Calculated properties

Task: estimate the MS-PBEl result for TiTaCu5Pt (Pmm2, No. 25) (-3.6% biaxial strain in the (001) plane, other dimensions held).
Answer: density of states within about 0.2 eV of the Fermi level 0.609 states/eV per atom

Q: What does HSE06 give for LuNb2Al4 (I4/mmm) (+1% biaxial strain in the (001) plane)?
A: The density of states within about 0.2 eV of the Fermi level is 0.327 states/eV per atom, the energy relative to the unstrained cell is 3.153 meV/atom and the mean in-plane stress, positive in tension is 2.716 GPa.

Task: estimate the PBEsol result for LaIr2Al2 (I4/mmm, No. 139).
Answer: density of states within about 0.2 eV of the Fermi level 0.510 states/eV per atom, shear modulus (Hill average) 55.54 GPa, Young's modulus (Hill average) 145.2 GPa, elastic constant C11 201.8 GPa, elastic constant C12 104.4 GPa and elastic constant C13 85.45 GPa

Task: estimate the PBEsol result for Ga3Al2PSb4 (R3m) (-1.2% uniaxial strain along [11-20]).
Answer: density of states within about 0.2 eV of the Fermi level 0.033 states/eV per atom, energy relative to the unstrained cell 1.003 meV/atom and uniaxial stress, positive in tension -0.960 GPa

Q: What does PBEsol give for Y4FeZn3 (P4/mmm, No. 123)?
A: The density of states within about 0.2 eV of the Fermi level is 1.126 states/eV per atom, the spin polarisation near the Fermi level is -27.67 %, the shear modulus (Hill average) is 30.12 GPa, the Young's modulus (Hill average) is 78.39 GPa, the elastic constant C11 is 95.73 GPa and the elastic constant C12 is 48.91 GPa.

Task: estimate the PBEsol result for VPd7 (I4/mmm) (+2% biaxial strain in the (110) plane) (remark: doubtful: the average over energy may be far from the value at the Fermi level itself, and can even change the other way).
Answer: density of states within about 0.2 eV of the Fermi level 1.079 states/eV per atom

Q: What does PBEsol give for NbNi2 (Fd-3m, No. 227) (-0.8% biaxial strain in the (001) plane)?
A: The density of states within about 0.2 eV of the Fermi level is 1.663 states/eV per atom, the energy relative to the unstrained cell is 1.766 meV/atom and the mean in-plane stress, positive in tension is -2.626 GPa.

Q: What does PBEsol give for Ca2Co3PdGe2P2 (C2, No. 5)?
A: The density of states within about 0.2 eV of the Fermi level is 0.597 states/eV per atom, the spin polarisation near the Fermi level is 21.08 % and the largest spin moment on one atom is 0.615 μB.

Q: What does vdW-DF2 give for Co2AlSi2 (P-3m1) (+3.38% shear strain between [1-100] and [11-20])?
A: The density of states within about 0.2 eV of the Fermi level is 0.293 states/eV per atom.

Q: What does MGGAC give for Fe2Cu4InGa (P4/mmm)?
A: The density of states within about 0.2 eV of the Fermi level is 0.562 states/eV per atom, the spin polarisation near the Fermi level is -49.09 % and the largest spin moment on one atom is 2.903 μB.

Q: What does r²SCAN give for Au7Al3 (C2/m, No. 12) (on the lattice of Pd7Al3)?
A: The density of states within about 0.2 eV of the Fermi level is 0.217 states/eV per atom.

Q: What does r²SCAN give for SrIrNiBiSb (P4/nmm, No. 129)?
A: The density of states within about 0.2 eV of the Fermi level is 0.686 states/eV per atom.

Task: estimate the LDA result for Sc6O (P-31m).
Answer: density of states within about 0.2 eV of the Fermi level 1.545 states/eV per atom

Q: What does r²SCAN give for Pd8AgAu (P2/m)?
A: The density of states within about 0.2 eV of the Fermi level is 1.645 states/eV per atom.

Task: estimate the rMS-RPBEl result for Fe3RhPt2 (P3m1, No. 156).
Answer: density of states within about 0.2 eV of the Fermi level 1.150 states/eV per atom, spin polarisation near the Fermi level -24.56 % and largest spin moment on one atom 2.971 μB

Q: What does LAK give for Li3In2 (R-3m, No. 166) (-1% biaxial strain in the (0001) plane)?
A: The density of states within about 0.2 eV of the Fermi level is 0.187 states/eV per atom.